Computed values

According to RPA, on RPBE's structures, the (110) surface of Nb5Si3 (I4/mcm, tetragonal) has a RPA adsorption energy of CO of -2.61 eV.
According to RPA, on RPBE's structures, the (001) surface of HfIr4Sc2Ti (Pm, monoclinic) has a RPA adsorption energy of CO of -1.59 eV.